Computed values

## L21 TiCo$_2$Sn
MS1 results
magnetic moment per atom: 0.50 μB/atom
experiment: saturation moment per atom 0.49 μB (full Heusler)